Calculated properties

According to r2SCAN meta-GGA, SrAgBi [P63/mmc] has a density of 7.40 g/cm3, a ΔE vs. competing phases of -41 meV/atom, a cohesive energy (E_coh) of 3.04 eV atom⁻¹ and a DOS at the Fermi level of 0.01 per eV per atom.

According to r2SCAN+rVV10, triclinic Co₂PoI₅ [P1] has a density of 6.51 g/cm3 and a cohesive energy (E_coh) of 2.59 eV atom⁻¹.

According to DFT (PBE), rock-salt yttrium arsenide [Fm3̄m] has a density of 5.51 g/cm3, a ΔE vs. competing phases of -373 meV/atom, a cohesive energy (E_coh) of 5.15 eV atom⁻¹ and a DOS at the Fermi level of 0.11 per eV per atom. As measured, it has a density of 5.59 g/cm³ (298 K) and a cohesive energy of 5.405 eV per atom (heats of formation).

At the r2SCAN+rVV10 level, orthorhombic AlBa₃S₄I [Ima2] shows a density of 4.24 g/cm3 and a cohesive energy (E_coh) of 4.74 eV atom⁻¹.

At the r2SCAN+rVV10 level, trigonal HgTl₂O₂ [P3̄m1] shows a density of 9.52 g/cm3, a ΔE vs. competing phases of 38 meV/atom and a cohesive energy (E_coh) of 2.81 eV atom⁻¹.

At the r2SCAN meta-GGA level, tetragonal Ni₂Lu₄B₃C₄ [I4/mmm] shows a density of 9.49 g/cm3, a ΔE vs. competing phases of -8 meV/atom, a cohesive energy (E_coh) of 6.47 eV atom⁻¹ and a DOS at the Fermi level of 0.32 per eV per atom.

At the r2SCAN meta-GGA level, tetragonal Pt₇Ru₂Hf₃ [P4/mmm] shows a density of 18.42 g/cm3, a cohesive energy (E_coh) of 6.93 eV atom⁻¹ and a DOS at the Fermi level of 0.49 per eV per atom.

At the DFT (PBE) level, hexagonal Co₃VB₂ [P6/mmm] shows a density of 7.23 g/cm3, a ΔE vs. competing phases of 190 meV/atom, a cohesive energy (E_coh) of 5.73 eV atom⁻¹ and a DOS at the Fermi level of 0.80 per eV per atom.